{"compound": "Sc solute at the Σ19 (116)/[1-10] symmetrical tilt grain boundary of bcc Mo", "system": "0.61 nm² per solute atom", "method": "r2SCAN meta-GGA", "remark": "not checked against measurements", "solute energy at the fracture surface, left in place after cleavage, relative to substitutional solution in bulk Mo (negative = segregates) [eV]": -0.87}